amorphous InGaZnO4 of low density (4.75 g/cm³), Zn atom (with a share of the trapped electrons; neighbours O at 1.92 and 2.02 Å; nearest metal Zn at 2.32 Å; 4.16 Å from the defect) at interstitial H (charge -1; as a hydroxyl; nearest metals Zn at 2.4 Å, Zn at 2.4 Å, Zn at 2.5 Å, Zn at 2.5 Å and Ga at 2.6 Å) by HSE06 on r2SCAN geometries (remark: such values missed their lab check; a learned potential made the glass; it may ionize in a larger cell; metals trap two of the electrons, and in HSE06 such forms are almost never as stable as charge +1) => C_Q(⁶⁷Zn) 40.8 MHz, asymmetry parameter η of the electric field gradient tensor 0.59
amorphous oxide with a metal composition of In:Ga:Zn = 1:3:6, Zn atom (bonded to 4 O; 3.34 Å from the defect) at an O vacancy holding one H (charge +1; as H on metal; the missing O was bonded to 1 In, 2 Ga and 1 Zn; nearest metals Ga at 1.8 Å, Zn at 1.9 Å, In at 2.6 Å, Ga at 2.9 Å and Ga at 3.3 Å) by HSE06 on r2SCAN geometries (remark: such values missed their lab check; a learned potential made the glass; includes a lasting rearrangement of the glass) => C_Q(⁶⁷Zn) 35.7 MHz
amorphous Ga-Zn-O with Ga:Zn = 1:5, Zn atom (bonded to 4 O at 1.96 to 2.10 Å), quenched structure 1, no defects by HSE06 on r2SCAN geometries (remark: such values missed their lab check; a learned potential made the glass) => C_Q(⁶⁷Zn) 26.8 MHz
amorphous oxide with a metal composition of In:Ga:Zn = 2:1:2, Zn atom (bonded to 4 O; 3.49 Å from the defect) at an O vacancy (charge +2; the missing O was bonded to 1 Ga and 3 Zn; nearest metals Ga at 2.1 Å, Zn at 2.2 Å, Zn at 2.3 Å, Zn at 2.7 Å and Zn at 3.2 Å) by HSE06 on r2SCAN geometries (remark: such values missed their lab check; a learned potential made the glass; includes a lasting rearrangement of the glass) => C_Q(⁶⁷Zn) -18.2 MHz
amorphous oxide with a metal composition of In:Ga:Zn = 2:2:1, Zn atom (bonded to 4 O; 3.26 Å from the defect) at interstitial H (charge -1; as a hydroxyl; nearest metals Zn at 2.4 Å, In at 2.7 Å, In at 2.8 Å, Ga at 2.9 Å and In at 3.1 Å) by HSE06 on r2SCAN geometries (remark: such values missed their lab check; a learned potential made the glass; metals trap two of the electrons, and in HSE06 such forms are almost never as stable as charge +1; the sign means little, as η is near 1) => C_Q(⁶⁷Zn) 16.0 MHz
amorphous In-Zn-O with In:Zn = 1:3, Zn atom (bonded to 4 O; 3.84 Å from the defect) at an O vacancy (charge 0; the missing O was bonded to 2 In and 2 Zn; nearest metals Zn at 1.5 Å, In at 1.9 Å, In at 2.4 Å, Zn at 2.6 Å and Zn at 3.0 Å) by r2SCAN (remark: such values missed their lab check; a learned potential made the glass; it may ionize in a larger cell; includes a lasting rearrangement of the glass) => C_Q(⁶⁷Zn) 19.5 MHz, asymmetry parameter η of the electric field gradient tensor 0.54
amorphous In-Zn-O with In:Zn = 1:5, Zn atom (bonded to 4 O at 1.92 to 2.13 Å), quenched structure 1, no defects by r2SCAN (remark: such values missed their lab check; a learned potential made the glass) => C_Q(⁶⁷Zn) 30.3 MHz, asymmetry parameter η of the electric field gradient tensor 0.09
amorphous oxide with a metal composition of In:Ga:Zn = 1:3:2, Zn atom (neighbours O at 1.91, 1.95 and 2.10 Å; H at 1.61 Å; nearest metal Ga at 2.99 Å; 1.61 Å from the defect) at interstitial H (charge -1; as H on metal; nearest metals Zn at 1.6 Å, In at 2.1 Å, Ga at 2.4 Å, Ga at 3.1 Å and Ga at 3.2 Å) by HSE06 on r2SCAN geometries (remark: such values missed their lab check; a learned potential made the glass; usually not the lowest form at this charge; includes a lasting rearrangement of the glass) => C_Q(⁶⁷Zn) -24.0 MHz, asymmetry parameter η of the electric field gradient tensor 0.64